{"formula": "amorphous In-Ga-Zn oxide (In:Ga:Zn = 5:1:6)", "case": "O atom (bonded to 3 In and 1 Zn at 2.03 to 2.29 Å), defect-free, quenched sample 1", "xc": "r2SCAN with semicore states", "remark": "such values missed their lab check; a learned potential made the glass", "nuclear quadrupole coupling constant C_Q of ¹⁷O [MHz]": 3.39}
{"formula": "a-HfO2 (6.7 OH/nm²)", "case": "N atom (bonded to H and 2 C; donating an H bond to O) of intact adsorbed imidazole, coverage 0.84 per nm²", "xc": "HSE06 ΔSCF on r2SCAN+rVV10 geometries", "remark": "its lab check passed, but had no case like this; one small patch, and a learned potential made the glass", "nitrogen 1s ionisation energy referred to the adsorbate-free surface's vacuum level after calibration against a single measured line [eV]": 405.93}
{"formula": "aqueous [AsCl2(OH)]", "case": "trigonal pyramidal, singlet", "xc": "ωB97M-V/SMD//B3LYP-D4 with no outer waters", "highest occupied MO energy [eV]": -10.240, "E_LUMO (possibly a diffuse state) [eV]": 0.445, "implicit-solvent free energy of solvation [kJ/mol]": -54.9, "electric dipole moment [D]": 5.62}
{"formula": "the gas-phase dissociation AlFBr → AlF + Br", "xc": "r2SCAN-D4//ωB97X-D3(BJ)", "remark": "not checked against measurements", "ΔE_diss(0 K) [eV]": 2.59}